Computed values

- rocksalt hafnium(IV) carbide: PET-OMat-S (machine-learned potential) cell volume per atom 12.5 Å³ per atom
- Pb2Sn2TeSSe2 (space group P4/mmm), 1 + 1 superlattice: rev-vdW-DF2 cell volume per atom 30.2 Å³ per atom
- orthorhombic ordered Zr₀.₅Ti₀.₅Ge (space group Amm2): DFT-LDA cell volume per atom 16.8 Å³ per atom
- hexagonal CsTaS₃ (space group P6₃mc): PET-OMat-S (machine-learned potential) cell volume per atom 30.1 Å³ per atom